DFT results

| formula | space group | system | expt. | functional | remark | result |
|---|---|---|---|---|---|---|
| Mg2Zn | R32 | - | - | revPBE | - | N(E) within ~0.2 eV of E_F 0.315 states/eV per atom; relative energy vs. the P6̄m2 polymorph -14.48 meV/atom |
| Fe₂CoPt | P2/m | - | - | r²SCAN | - | N(E) within ~0.2 eV of E_F 0.795 states/eV per atom; Fermi velocity averaged over the Fermi surface 3.299 10⁵ m/s; spin polarization near the Fermi level -66.08 %; maximum local spin moment 3.016 μ_B |
| cubic perovskite SrCoO3 | Pm-3m | -0.8% biaxial strain in the (001) plane | unstrained SrCoO3 (cubic perovskite, Pm-3m): ordered moment 2.1 μB (polycrystal, for Co, electrochemical synthesis) | SCAN | - | N(E) within ~0.2 eV of E_F 0.626 states/eV per atom; spin polarization near the Fermi level -69.14 %; maximum local spin moment 2.186 μ_B |
| FeCo₃B₄ | Cm | - | - | GGA-PBEsol | - | N(E) within ~0.2 eV of E_F 0.472 states/eV per atom; spin polarization near the Fermi level -12.63 %; maximum local spin moment 0.509 μ_B |
| ZrHg₃ | Pm3̄m | - | - | GGA-PBE | - | N(E) within ~0.2 eV of E_F 0.871 states/eV per atom; Fermi velocity averaged over the Fermi surface 3.745 10⁵ m/s |
| In4NP2As | Amm2 | at 8 GPa | - | RPBE | - | N(E) within ~0.2 eV of E_F 0.098 states/eV per atom |
| ZrMoTe4 | P-6m2 | - | - | rev-vdW-DF2 | - | N(E) within ~0.2 eV of E_F 0.348 states/eV per atom; ħω_p (directional average) 1.948 eV; bare in-plane plasma frequency ω_p,ab 2.341 eV; c-axis Drude plasma frequency 0.658 eV; direction-averaged resistivity scaling figure of merit (ρ_0λ) 45.21 10⁻¹⁶ Ω m²; resistivity–mean free path product in the basal plane 31.39 10⁻¹⁶ Ω m² |
| LaRh₂InSn | I4mm | - | - | GGA-PBEsol | - | N(E) within ~0.2 eV of E_F 0.565 states/eV per atom |
| layered perovskite Sr2RuO4 | I4/mmm | -1.5% biaxial strain in the (001) plane | - | GGA-PBEsol | - | N(E) within ~0.2 eV of E_F 0.428 states/eV per atom; strain energy 7.521 meV/atom; mean biaxial stress (tension positive) -6.103 GPa |
| Li₂Sn | Fm3̄m | using the Mg₂Sn cell parameters | - | LDA (VWN) | - | N(E) within ~0.2 eV of E_F 0.735 states/eV per atom; Fermi velocity averaged over the Fermi surface 5.870 10⁵ m/s |
| WReS₂Te₂ | P6̄m2 | - | - | r2SCAN+rVV10 | - | N(E) within ~0.2 eV of E_F 0.376 states/eV per atom |
| Mo₃Cr₃Si₂ | R32 | uniaxial strain ∥ [0001]: +3%, transverse dimensions constant | - | revPBE | - | N(E) within ~0.2 eV of E_F 0.658 states/eV per atom |
| MnFeCoNi | Pmm2 | biaxial ε_∥ = +1.6%, (001) plane | - | LDA | doubtful: the cells may be in different spin or electronic states, so their differences needn't come from the stated change | N(E) within ~0.2 eV of E_F 1.393 states/eV per atom; Fermi velocity averaged over the Fermi surface 2.242 10⁵ m/s; spin polarization near the Fermi level -11.85 %; maximum local spin moment 1.982 μ_B |
| PdTa₂S₃Se₃ | - | sheet, uniaxial strain of +1.2% in the sheet plane, transverse to the shortest primitive vector | - | GGA-PBE | - | N(E) within ~0.2 eV of E_F 0.139 states/eV per atom; strain energy 1.199 meV/atom; 2D uniaxial stress σ (positive in tension) 0.974 N/m |
| AgInSi | I4mm | - | - | rev-vdW-DF2 | - | N(E) within ~0.2 eV of E_F 0.433 states/eV per atom; Fermi velocity averaged over the Fermi surface 9.886 10⁵ m/s |
| ordered Ta₀.₅Nb₀.₅WMo | Amm2 | biaxial ε_∥ = +1.6%, (100) plane | - | LDA | - | N(E) within ~0.2 eV of E_F 0.498 states/eV per atom |
| AgSnAs | P4₂/mmc | - | - | r²SCAN | - | N(E) within ~0.2 eV of E_F 0.293 states/eV per atom |
| tungsten (W) | Im3̄m | - | shear modulus 160 GPa (298 K, annealed), Young's modulus 400 GPa (bulk), C11 502 GPa (single crystal, 298 K), C12 205 GPa (single crystal, 293 K) | r2SCAN+rVV10 | - | N(E) within ~0.2 eV of E_F 0.386 states/eV per atom; Fermi velocity averaged over the Fermi surface 8.567 10⁵ m/s; Voigt–Reuss–Hill shear modulus 162.4 GPa; Hill-averaged Young's modulus 417.7 GPa; c11 555.8 GPa; c12 209.5 GPa |
| ZrSnSe₄ | - | sheet, uniaxially strained by -0.5% along a shortest lattice vector | - | GGA-PBEsol | - | N(E) within ~0.2 eV of E_F 0.196 states/eV per atom; strain energy 0.113 meV/atom; 2D uniaxial stress σ (positive in tension) -0.229 N/m |
| fluorite-type Al₂Cu | - | under biaxial strain of +1% in the (111) plane, other dimensions fixed | - | GGA-PBEsol | - | N(E) within ~0.2 eV of E_F 0.284 states/eV per atom; Fermi velocity averaged over the Fermi surface 11.33 10⁵ m/s; strain energy 2.181 meV/atom; mean biaxial stress (tension positive) 2.433 GPa |
| Cr₃Si₄As₂ | C222 | using the V₃Si₄As₂ cell parameters | - | GGA-PBEsol | - | N(E) within ~0.2 eV of E_F 0.612 states/eV per atom; spin polarization near the Fermi level 31.43 %; maximum local spin moment 0.973 μ_B |
| EuZn2CSe | P3m1 | -3% biaxial strain in the (0001) plane, other dimensions held | - | GGA-PBE | doubtful | N(E) within ~0.2 eV of E_F 0.334 states/eV per atom; spin polarization near the Fermi level 96.46 % |
| Cd₂AgSn₂ | I4₁/amd | - | - | GGA-PBEsol | - | N(E) within ~0.2 eV of E_F 0.393 states/eV per atom |
| Ti₂CdP₂ | P4mm | P = 10 GPa | - | r²SCAN | - | N(E) within ~0.2 eV of E_F 0.794 states/eV per atom |
| Hf₂ZrNbSi₄ | Pmmm | P = 12 GPa | - | rSCAN | - | N(E) within ~0.2 eV of E_F 0.435 states/eV per atom |
| RuCoSi₄ | R3̄m | P = 4.5 GPa | - | GGA-PBEsol | - | N(E) within ~0.2 eV of E_F 0.350 states/eV per atom |
| PbSi₂CGe₂ | P3m1 | using the HfSi₂CGe₂ cell parameters | - | GGA-PBEsol | - | N(E) within ~0.2 eV of E_F 0.268 states/eV per atom |
| CoFeN₂ | P4̄m2 | under biaxial strain of +2.4% in the (001) plane, other dimensions fixed | - | SCAN | - | N(E) within ~0.2 eV of E_F 0.656 states/eV per atom; Fermi velocity averaged over the Fermi surface 3.119 10⁵ m/s |
| TaNbC2 | Imm2 | on the lattice of TaNbN2 | - | GGA-PBE | - | N(E) within ~0.2 eV of E_F 0.749 states/eV per atom; Fermi velocity averaged over the Fermi surface 3.502 10⁵ m/s |
| B2 TiRu | Pm-3m | - | - | GGA-PBEsol | - | N(E) within ~0.2 eV of E_F 0.267 states/eV per atom; Fermi velocity averaged over the Fermi surface 6.652 10⁵ m/s; Voigt–Reuss–Hill shear modulus 115.7 GPa; Hill-averaged Young's modulus 298.1 GPa; c11 447.8 GPa; c12 127.7 GPa |
| B2 RuGa | Pm-3m | on the lattice of RuAl | - | LDA | - | N(E) within ~0.2 eV of E_F 0.855 states/eV per atom; Fermi velocity averaged over the Fermi surface 4.958 10⁵ m/s |
| hexagonal close-packed aluminum | - | under biaxial strain of +1% in the (0001) plane, other dimensions fixed | - | rVV10 | - | N(E) within ~0.2 eV of E_F 0.430 states/eV per atom; Fermi velocity averaged over the Fermi surface 14.76 10⁵ m/s; strain energy 1.992 meV/atom; mean biaxial stress (tension positive) 1.874 GPa |